Ta2NbGe6 (C222), (001) surface, 13.6 Å film; DFT-PBE; DOS within ~0.2 eV of EF 0.640 states/eV per atom
RhSi3Th (100) (I4mm, No. 107), 4.2 Å thick film; DFT-PBEsol (remark: doubtful); DOS within ~0.2 eV of EF 0.494 states/eV per atom
TiSi (titanium monosilicide) (Cmmm, No. 65), (010)-oriented surface, 10.3 Å thick film; revPBE; DOS within ~0.2 eV of EF 0.699 states/eV per atom
NiAs-type chromium monoantimonide (11-20), 8.0 Å thick film; DFT (LDA); DOS within ~0.2 eV of EF 0.558 states/eV per atom; degree of spin polarisation around EF 59.32 %; largest atomic spin magnetic moment 3.739 Bohr magnetons
Sc2Al (P63/mmc), (10-10) surface, 8.4 Å film; DFT-PBEsol; DOS within ~0.2 eV of EF 1.013 states/eV per atom
Al5Co2Rh3 (100) (C2/m, No. 12), 12.0 Å thick film; DFT-PBE; DOS within ~0.2 eV of EF 0.453 states/eV per atom
CoFe (Pm-3m, No. 221); DFT-r2SCAN; DOS within ~0.2 eV of EF 0.377 states/eV per atom; average Fermi velocity 5.629 10⁵ m/s; degree of spin polarisation around EF -28.18 %; largest atomic spin magnetic moment 3.048 Bohr magnetons; vs measured: ordered moment = 2.9 μB (for Fe, ordered alloy, neutron diffraction and magnetometer)
S4VW (C2/m, No. 12), two-dimensional crystal, 2L; r2SCAN+D3(BJ)-ATM; DOS within ~0.2 eV of EF 0.435 states/eV per atom
AsNiRh (P4/nmm, No. 129); DFT-PBEsol; DOS within ~0.2 eV of EF 0.162 states/eV per atom
In (Im-3m), (001) surface, 11.2 Å film; DFT-r2SCAN (remark: doubtful); DOS within ~0.2 eV of EF 0.478 states/eV per atom
Al4Ni3 (C2/m, No. 12); RPBE; DOS within ~0.2 eV of EF 0.260 states/eV per atom
FeB-type hafnium monosilicide; DFT-PBEsol; DOS within ~0.2 eV of EF 0.216 states/eV per atom
IrMoO5 (010) (Amm2, No. 38), 5.9 Å thick film; DFT-r2SCAN; DOS within ~0.2 eV of EF 0.370 states/eV per atom
L12 FeNi3 (Pm-3m), (111) surface, 6.0 Å film; DFT-PBE; DOS within ~0.2 eV of EF 0.897 states/eV per atom; largest atomic spin magnetic moment 2.941 Bohr magnetons
MoGeSi (I4mm), (110) surface, 11.5 Å film; DFT-r2SCAN; DOS within ~0.2 eV of EF 0.449 states/eV per atom
ZrTe2 (zirconium(IV) telluride) (P-3m1, No. 164), two-dimensional crystal, 3L; PBE+D3(BJ); DOS within ~0.2 eV of EF 0.327 states/eV per atom
CN2Ti3 (10-10) (P-3m1, No. 164), 5.2 Å thick film; optB88-vdW; DOS within ~0.2 eV of EF 0.523 states/eV per atom
TiPBr (Pmmn), sheet, 2 layers; PBE+D3(BJ); DOS within ~0.2 eV of EF 0.194 states/eV per atom
3C-metallic silver (111), 4.8 Å thick film; DFT (LDA); DOS within ~0.2 eV of EF 0.286 states/eV per atom
half-Heusler CuMgSn (110), 8.7 Å thick film; DFT-PBEsol (remark: doubtful); DOS within ~0.2 eV of EF 0.552 states/eV per atom
CNZr2 (10-10) (P-3m1, No. 164), 11.2 Å thick film; DFT-PBE; DOS within ~0.2 eV of EF 0.538 states/eV per atom
AlMg (001) (Fd-3m, No. 227), 4.2 Å thick film; AM05 (remark: doubtful); DOS within ~0.2 eV of EF 0.744 states/eV per atom
LiHg3, (0001) film, about 7 Å thick, with Cu for the outermost Hg; DFT-r2SCAN (remark: doubtful); DOS within ~0.2 eV of EF 0.300 states/eV per atom
TaMoS4 (Pmmn), sheet, 1 layer; LDA (VWN); DOS within ~0.2 eV of EF 0.455 states/eV per atom